First-principles data

compound	system	theory	total spin population on the C atoms [electrons]	total spin population on the Mo atoms [electrons]	total spin population on the Si atoms [electrons]
4H-silicon carbide	Mo_Si defect, polytype: 4H, site: Si (k), charge: +1, electron spin: 1/2, symmetry: ~Cs	r2SCAN on HSE06 geometries	0.09	0.77	0.14